{"compound": "otherwise H-covered Si(110)", "system": "reaction GeH3SiH3(g) → GeH3* + SiH3* (dissociative adsorption) at two bonded surface atoms (bare Si and bare Si), 1.25 nm² cell", "method": "r²SCAN+rVV10", "post-reaction bond distance R(Ge-Si) of the newly formed bond [Å]": 2.40, "length of the new Si-Si bond in the product [Å]": 2.36}
{"compound": "Si(001)-(2×1) with spectator H adatoms and a single As atom in the closest equivalent top-layer site without a direct bond to the reaction site", "system": "reaction Ge2H6(g) → GeH3* + GeH3* (dissociative adsorption) at the two atoms of one dimer (bare Si and bare Si), As without H, 2.36 nm² supercell", "method": "r²SCAN+rVV10", "length of the shorter of the two newly formed Ge–Si bonds in the product [Å]": 2.37, "interatomic distance of the longer of the two new Ge-Si bonds after the reaction [Å]": 2.38}